Within r2SCAN, LaZrCu in Cmcm, orthorhombic is found to have a unscreened plasma energy of free electrons of 3.31 eV, a least unscreened plasma energy over polarisations of 2.19 eV, a lowest plasmon of 12.35 eV, a plasmonic quality −ε1/ε2 at 633 nm of 0.03, a sunlight absorbed by an opaque piece of 39 % and a daylight through a 10 nm film of 20 %.
Within r2SCAN, CaNiAs2 in Cmcm, orthorhombic is found to have a unscreened plasma energy of free electrons of 4.47 eV, a least unscreened plasma energy over polarisations of 2.61 eV, a lowest plasmon of 16.29 eV, a plasmonic quality −ε1/ε2 at 633 nm of 0.16, a sunlight absorbed by an opaque piece of 44 % and a daylight through a 10 nm film of 39 %.
Within r2SCAN, ScZr2Rh3 in P4/mmm, tetragonal is found to have a unscreened plasma energy of free electrons of 5.61 eV, a least unscreened plasma energy over polarisations of 5.53 eV, a lowest plasmon of 11.27 eV, a plasmonic quality −ε1/ε2 at 633 nm of 0.23, a sunlight absorbed by an opaque piece of 41 % and a daylight through a 10 nm film of 42 %.
Th2Co in C2/m, monoclinic was studied in r2SCAN, where its unscreened plasma energy of free electrons equals 4.57 eV, its least unscreened plasma energy over polarisations equals 3.37 eV, its lowest plasmon equals 12.88 eV, its plasmonic quality −ε1/ε2 at 633 nm equals 0.35, its sunlight absorbed by an opaque piece equals 31 % and its daylight through a 10 nm film equals 15 %.
Within r2SCAN+rVV10, BaSnSb in P4/nmm, tetragonal is found to have a unscreened plasma energy of free electrons of 3.59 eV, a least unscreened plasma energy over polarisations of 2.53 eV, a lowest plasmon of 10.92 eV, a sunlight absorbed by an opaque piece of 59 %, a daylight through a 10 nm film of 46 % and a width of hyperbolic range of 0.19 eV.
Li5ScSn6 in P2/m, monoclinic was studied in r2SCAN, where its unscreened plasma energy of free electrons equals 5.09 eV, its least unscreened plasma energy over polarisations equals 4.41 eV, its lowest plasmon equals 13.64 eV, its plasmonic quality −ε1/ε2 at 633 nm equals 0.64, its sunlight absorbed by an opaque piece equals 30 % and its daylight through a 10 nm film equals 21 %.
monoclinic Ni3Se4 was studied in r2SCAN, where its unscreened plasma energy of free electrons equals 3.38 eV, its least unscreened plasma energy over polarisations equals 3.22 eV, its lowest plasmon equals 21.48 eV, its plasmonic quality −ε1/ε2 at 633 nm equals 0.46, its sunlight absorbed by an opaque piece equals 40 % and its daylight through a 10 nm film equals 29 %.
RhPd2Be3 in P4/mmm, tetragonal was studied in r2SCAN, where its unscreened plasma energy of free electrons equals 5.94 eV, its least unscreened plasma energy over polarisations equals 5.82 eV, its lowest plasmon equals 16.14 eV, its plasmonic quality −ε1/ε2 at 633 nm equals 0.10, its sunlight absorbed by an opaque piece equals 40 % and its daylight through a 10 nm film equals 24 %.
Within r2SCAN, Rh4SiP in R-3m is found to have a unscreened plasma energy of free electrons of 7.05 eV, a least unscreened plasma energy over polarisations of 6.95 eV, a lowest plasmon of 22.29 eV, a plasmonic quality −ε1/ε2 at 633 nm of 0.30, a sunlight absorbed by an opaque piece of 33 % and a daylight through a 10 nm film of 32 %.
Within r2SCAN, Ca4Pt3Au in Pmm2 is found to have a unscreened plasma energy of free electrons of 3.75 eV, a least unscreened plasma energy over polarisations of 2.70 eV, a lowest plasmon of 9.20 eV, a sunlight absorbed by an opaque piece of 51 %, a daylight through a 10 nm film of 27 % and a width of hyperbolic range of 0.04 eV.
Within r2SCAN, La4S7 in I-42m, tetragonal is found to have a unscreened plasma energy of free electrons of 3.37 eV, a least unscreened plasma energy over polarisations of 0.07 eV, a lowest plasmon of 1.58 eV, a width of clear window above plasmon of 1.01 eV, a sunlight absorbed by an opaque piece of 66 % and a daylight through a 10 nm film of 86 %.
Within r2SCAN, La2Pd3GaAs4 in P-4m2 is found to have a unscreened plasma energy of free electrons of 3.46 eV, a least unscreened plasma energy over polarisations of 2.12 eV, a lowest plasmon of 14.42 eV, a sunlight absorbed by an opaque piece of 45 %, a daylight through a 10 nm film of 26 % and a width of hyperbolic range of 0.00 eV.
Ba2PtSi in R3m, rhombohedral was studied in r2SCAN+rVV10, where its unscreened plasma energy of free electrons equals 2.73 eV, its least unscreened plasma energy over polarisations equals 1.73 eV, its lowest plasmon equals 7.41 eV, its plasmonic quality −ε1/ε2 at 633 nm equals 0.66, its sunlight absorbed by an opaque piece equals 48 % and its daylight through a 10 nm film equals 53 %.
Ag2ZnAl in Pmm2, orthorhombic was studied in r2SCAN, where its unscreened plasma energy of free electrons equals 7.96 eV, its least unscreened plasma energy over polarisations equals 7.22 eV, its lowest plasmon equals 9.04 eV, its plasmonic quality −ε1/ε2 at 633 nm equals 1.1, its sunlight absorbed by an opaque piece equals 22 % and its daylight through a 10 nm film equals 23 %.
Within r2SCAN, Zr10AuBi6 in P-31m, trigonal is found to have a unscreened plasma energy of free electrons of 2.29 eV, a least unscreened plasma energy over polarisations of 1.89 eV, a lowest plasmon of 16.51 eV, a sunlight absorbed by an opaque piece of 46 %, a daylight through a 10 nm film of 27 % and a width of hyperbolic range of 0.00 eV.
CsCo2P2 in I4/mmm, tetragonal was studied in r2SCAN, where its unscreened plasma energy of free electrons equals 3.19 eV, its least unscreened plasma energy over polarisations equals 1.02 eV, its lowest plasmon equals 13.41 eV, its sunlight absorbed by an opaque piece equals 60 %, its daylight through a 10 nm film equals 35 % and its width of hyperbolic range equals 0.24 eV.